Simulation summary

PtZn2Al6 (Immm); DFT-r2SCAN; average interband ε₂ between 800 and 2500 nm: 21
VFe2Co (F-43m); DFT-r2SCAN; R at λ = 450 nm: 57 %; R at λ = 550 nm: 59 %; R at λ = 633 nm: 56 %; R at λ = 650 nm: 55 %